{"formula": "Sr3InGeI5", "sg": "P3m1", "xc": "optB86b-vdW", "volume [Å³/atom]": 40.5}
{"formula": "TaV4N5", "sg": "C2", "xc": "DFT-r2SCAN", "volume [Å³/atom]": 9.0}
{"formula": "KMnO4", "sg": "R3m, rhombohedral", "case": "spin-restricted", "xc": "DFT-r2SCAN", "computed band gap [eV]": 2.14}
{"formula": "TlMoBr4", "sg": "C2, monoclinic", "xc": "rev-vdW-DF2", "density [g/cm³]": 5.81, "energy above competing phases [meV/atom]": 46}
{"formula": "tetragonal spinel NiCr2O4", "case": "double counting: following, kelvin: 600", "xc": "PBEsol+DMFT at 600 K", "magnetic ions' share of the states at the poorer edge of the gap by DMFT, taken as 0 if there is no gap or a wide band sets it [%]": 59, "mean lasting moment of the Cr atoms by DMFT [μB]": 2.9}
{"formula": "CaSnF4", "sg": "P4/nmm, tetragonal", "xc": "r2SCAN+rVV10", "energy of formation [eV/atom]": -3.28}
{"formula": "CsMnCl3", "sg": "Pm-3m", "observed": "CsMnCl3 (CsMnCl3-I, rhombohedral, R-3m): formation enthalpy -228.8 kcal/mol (298 K, solution calorimetry)", "xc": "r2SCAN+U", "energy of formation [eV/atom]": -1.95}
{"formula": "Gd2MgAl2", "sg": "P4/mbm", "xc": "DFT-r2SCAN", "density [g/cm³]": 5.19, "energy above competing phases [meV/atom]": 50, "cohesive energy [eV/atom]": 3.73, "states at Fermi level [per eV per atom]": 0.59}
{"formula": "Li3TaS4", "sg": "P-43m, cubic", "xc": "the Bethe-Salpeter equation (on r2SCAN's bands)", "binding energy of the lowest singlet exciton by the Bethe-Salpeter equation [eV]": 2.107, "height of the first bright exciton above the lowest singlet [meV]": 305, "total oscillator strength of the first bright exciton [per nm³]": 0.70, "best-polarised oscillator strength of the first bright exciton [per nm³]": 0.7, "height of the lowest singlet exciton above the lowest triplet [meV]": 347.3}
{"formula": "Tl2BaF8", "sg": "C2/m, monoclinic", "xc": "DFT-r2SCAN", "net moment [μB/atom]": 0.00}
{"formula": "LiSrBi", "sg": "P63/mmc", "xc": "r2SCAN+rVV10", "energy of formation [eV/atom]": -1.00}
{"formula": "Na3Mg2HgAs3", "sg": "P4/nmm", "xc": "DFT-r2SCAN", "net moment [μB/atom]": 0.00}
{"formula": "MnCrOF5", "sg": "P1, triclinic", "case": "transition: Néel", "xc": "r2SCAN+rVV10 fit to orders", "Curie-Weiss temperature by the fit to orders [K]": 464, "magnon bandwidth by the fit to orders [meV]": 242, "magnon speed by the fit to orders [km/s]": 3.6}
{"formula": "Cs2AuSbCl6", "sg": "Fm-3m, cubic", "xc": "r2SCAN+rVV10", "shear modulus [GPa]": 4.7, "Young's modulus [GPa]": 13.6}
{"formula": "Na23Tb3Mn10O36", "sg": "P1", "xc": "r2SCAN+U", "energy of formation [eV/atom]": -2.08}
{"formula": "TaPb2", "sg": "I4/mmm", "xc": "DFT-r2SCAN", "energy of formation [eV/atom]": 0.80}
{"formula": "Na2BeSi5", "sg": "I-42d, tetragonal", "xc": "DFT-PBE", "volume [Å³/atom]": 18.1}
{"formula": "NiHf2Te2", "sg": "P63/mmc, hexagonal", "xc": "r2SCAN+rVV10", "density [g/cm³]": 8.98, "energy above competing phases [meV/atom]": 354, "cohesive energy [eV/atom]": 5.09, "states at Fermi level [per eV per atom]": 0.34}
{"formula": "ReCl5", "sg": "C2/c, monoclinic", "observed": "ReCl5 (P21/c): density 3.98 g/cm³", "xc": "r2SCAN+rVV10", "density [g/cm³]": 4.21, "energy above competing phases [meV/atom]": 25, "cohesive energy [eV/atom]": 3.26}
{"formula": "LaTh2Zn9", "sg": "R-3m", "xc": "DFT-r2SCAN", "density [g/cm³]": 8.65, "cohesive energy [eV/atom]": 2.71, "states at Fermi level [per eV per atom]": 0.578}
{"formula": "CdFe2Se4", "sg": "P222", "xc": "r2SCAN+rVV10", "energy of formation [eV/atom]": -0.40}
{"formula": "KF3", "sg": "R-3m, rhombohedral", "xc": "r2SCAN+rVV10", "net moment [μB/atom]": 0.00}
{"formula": "Ta3C2N", "sg": "P63/mmc, hexagonal", "xc": "DFT-PBE", "density [g/cm³]": 14.46, "energy above competing phases [meV/atom]": 17, "cohesive energy [eV/atom]": 8.34, "states at Fermi level [per eV per atom]": 0.19}
{"formula": "SrZnOSe", "sg": "R3m, rhombohedral", "xc": "r2SCAN+rVV10", "computed least direct gap [eV]": 2.57}
{"formula": "KNO", "sg": "P21/c, monoclinic", "xc": "DFT-PBEsol", "share of the positive part of the expansion at 300 K that modes with a negative Grüneisen parameter cancel, by PBEsol [%]": 0.0}
{"formula": "MgMoO4", "sg": "I41/amd, tetragonal", "observed": "MgMoO4 (C2/m): formation enthalpy -1400.1 kJ/mol (298 K)", "xc": "DFT-r2SCAN", "energy of formation [eV/atom]": -2.40}
{"formula": "Co2O(PO4)", "sg": "Imma, orthorhombic", "xc": "r2SCAN+U", "net moment [μB/atom]": 0.62}
{"formula": "Cs2NaErF6", "sg": "Fm-3m", "xc": "r2SCAN0", "remark": "4f moments left out", "net moment [μB/atom]": 0.00}
{"formula": "CaB2C2", "sg": "I4/mcm, tetragonal", "case": "spin-restricted", "xc": "DFT-r2SCAN", "density [g/cm³]": 2.68, "cohesive energy [eV/atom]": 6.36, "states at Fermi level [per eV per atom]": 0.02}
{"formula": "RbK2Cu3P2", "sg": "R-3m, rhombohedral", "xc": "HSEsol", "volume [Å³/atom]": 23.3}
{"formula": "Be(BF4)F", "sg": "P212121, orthorhombic", "xc": "DFT-r2SCAN", "energy of formation [eV/atom]": -3.21}
{"formula": "EuAgP", "sg": "P63/mmc, hexagonal", "xc": "DFT-r2SCAN", "net moment [μB/atom]": 2.33}